| Formula | System | Functional | Remark | Result |
|---|---|---|---|---|
| layered hexagonal (held flat) ZnO with Li on 8.33% of the cation sites and Ga on 8.33% of the cation sites | stress-free, one quasi-random Zn40Li4Ga4O48 cell | r2SCAN meta-GGA | the same calculation in HSE06 missed its lab check | theoretical electronic band gap (counting any defect levels) 1.3 eV |
| wurtzite Al$_{0.75}$Sc$_{0.25}$N with 16.7% Y on the cation sublattice | film orientation (0001), +1% biaxial strain, single quasi-random Al$_{28}$Sc$_{12}$Y$_{8}$N$_{48}$ supercell, lowest unconstrained path located for switching 48 formula units | HSE06 on r²SCAN+rVV10 geometries | - | theoretical electronic band gap (at the transition state) 3.8 eV |
| perovskite CaTiO3 with 1 Y for Ti and 1 interstitial H in 8 formula units | lowest arrangement found, stress-free, space group P1 | DD-PBE0 on r²SCAN+rVV10 geometries | not checked against measurements | theoretical electronic band gap 4.3 eV |
| polar orthorhombic (Pca21) ZrO2 with Ge on 6.25% of the cation sites | stress-free, one quasi-random Zr30Ge2O64 cell | HSE06 hybrid DFT | not checked against measurements | theoretical electronic band gap (counting any defect levels) 5.5 eV |
| rutile-structured TiO$_{2}$ with Al-for-Ti and F-for-O substitutions (1 and 1, respectively, per 8-f.u. supercell) | (001) epilayer, 0% biaxial strain, most stable atomic arrangement identified, sp. gr. Cm | DD-PBE0 on r²SCAN+rVV10 geometries | not checked against measurements | theoretical electronic band gap 3.5 eV |
| orthorhombic Pca2_1 ZrO$_{2}$ doped with Ge on 6.25% of the cation sites, with uncompensated vacancies on 1.56% of the O sites | zero external stress, random alloy modelled by one Zr$_{30}$Ge$_{2}$O$_{63}$ SQS | r²SCAN+rVV10 | not checked against measurements | theoretical electronic band gap (counting any defect levels) 2.9 eV |
| wurtzite AlN with 8.33% Y on the cation sublattice | fully relaxed, one Al$_{44}$Y$_{4}$N$_{48}$ SQS, uniform switching through the layered hexagonal (P6_3/mmc) structure | HSE06 on r²SCAN+rVV10 geometries | - | theoretical electronic band gap (at the transition state) 4.1 eV |
| HfO$_{2}$:Ce (Pca2₁, Ce on 6.25% of cation sites) | (001) thin film under +2% biaxial strain, one quasirandom Hf$_{30}$Ce$_{2}$O$_{64}$ supercell | HSE06 on r²SCAN+rVV10 geometries | not checked against measurements | theoretical electronic band gap (counting any defect levels) 3.9 eV |
| ZrO$_{2}$:(Al,Ta) in the polar Pca2₁ phase, on 12.5% and 12.5% of cation sites respectively | mechanically free, single SQS configuration Zr$_{24}$Al$_{4}$Ta$_{4}$O$_{64}$, uniform polarization flip, spacer layers turn polar and polar layers turn into spacers | HSE06 on r²SCAN+rVV10 geometries | - | theoretical electronic band gap (at the transition state) 5.5 eV |
| zinc-blende phase of Al$_{0.75}$Sc$_{0.25}$N in which beryllium substitution for 12.5% of the cations is compensated by vacancies on 4.17% of the nitrogen sublattice | zero external stress, random alloy modelled by one Al$_{30}$Sc$_{12}$Be$_{6}$N$_{46}$ SQS | HSE06 on r²SCAN+rVV10 geometries | this method missed its lab check | theoretical electronic band gap (counting any defect levels) 2.9 eV |
| polar orthorhombic (space group No. 29) HfO$_{2}$ co-substituted with Y (6.25% of cation sites) and Sc (6.25% of cation sites) plus compensating O-site vacancies (3.12% of O sites) | zero external stress, random alloy modelled by one Hf$_{28}$Y$_{2}$Sc$_{2}$O$_{62}$ SQS | HSE06 on r²SCAN+rVV10 geometries | not checked against measurements | theoretical electronic band gap (counting any defect levels) 5.2 eV |
| polar Pca2₁ phase of Hf$_{0.5}$Zr$_{0.5}$O$_{2}$ with 6.25 cat.% Be and compensating vacancies on 3.12% of O sites | 0 GPa, one Hf$_{15}$Zr$_{15}$Be$_{2}$O$_{62}$ quasirandom supercell, spatially uniform +P to −P switching, cross-plane oxygen motion through Pbcm | HSE06 on r²SCAN+rVV10 geometries | - | theoretical electronic band gap (at the transition state) 4.9 eV |